compound	symmetry	functional	result
Ag<sub>2</sub>UO<sub>10</sub>P<sub>2</sub>	C2/m	DFT-HSE06	calculated band gap 2.2 eV
C<sub>14</sub>H<sub>14</sub>F<sub>3</sub>NO<sub>2</sub>	P-1	r²SCAN+rVV10	nearest neighbours (H–O) 0.99 Å; nearest neighbours (C–H) 1.08 Å; nearest neighbours (C–O) 1.23 Å; nearest neighbours (C–F) 1.34 Å; nearest neighbours (C–N) 1.35 Å; nearest neighbours (C–C) 1.39 Å
Au<sub>12</sub>La	I4/mmm	DFT-r2SCAN	bulk modulus 129 GPa
CoMnTiGe	F-43m	DFT-r2SCAN	volume 12 Å³ per atom
BaSn2Bi	Cmcm	r²SCAN+rVV10	resistivity times mean free path along worst axis 32.6 ×10⁻¹⁶ Ω m²
ZnRh<sub>4</sub>Ca<sub>2</sub>Sb<sub>3</sub>	P-4m2	DFT-r2SCAN	interband ε2 (3 eV) 7.5; interband ε2 (5 eV) 5.7
Rh<sub>5</sub>SrAs<sub>2</sub>	Immm	DFT-r2SCAN	unscreened plasma energy of free electrons 3.54 eV; least unscreened plasma energy over polarisations 3.19 eV; lowest plasmon 14.27 eV; plasmonic quality −ε1/ε2 at 633 nm 0.19; sunlight absorbed by an opaque piece 40 %; daylight through a 10 nm film 23 %
K<sub>3</sub>CrO<sub>6</sub>H<sub>6</sub>	R-3c	r²SCAN+U	quadrupole coupling size (Cr) 0.022 MHz; highest NQR line (Cr) 0.011 MHz; field gradient Vzz (O) 13.4 ×10²¹ V/m²; field gradient's asymmetry (O) 0.38; quadrupole coupling size (O) 8.31 MHz; highest NQR line (O) 2.43 MHz
Cu2MgGeSe4	I-42m	r²SCAN shifted to the HSE06 gap	refractive index at long wavelengths 2.84; electronic permittivity 8.09; refractive index at 589 nm 3.35; birefringence at long wavelengths 0.170; birefringence at 589 nm 0.214; onset of direct absorption at 1 per μm 1.25 eV
NiPSe3	R-3	r²SCAN+rVV10	field gradient Vzz (Se) 43.6 ×10²¹ V/m²; field gradient's asymmetry (Se) 0.11
AlIn<sub>2</sub>Y<sub>6</sub>	P-62m	DFT-r2SCAN	states at the Fermi level per eV per atom of its element (Y 4d) 0.76; states at the Fermi level per eV per atom of its element (In 5s) 0.018; states at the Fermi level per eV per atom of its element (In 5p) 0.28; states at the Fermi level per eV per atom of its element (Al 3p) 0.37
C<sub>12</sub>H<sub>26</sub>Cl<sub>4</sub>N<sub>2</sub>O<sub>2</sub>Pt	P-1	r²SCAN+rVV10	energy above hull 141 meV/atom; cohesive energy 4.16 eV/atom; density 1.97 g/cm³; formation energy with spin-orbit coupling -0.329 eV/atom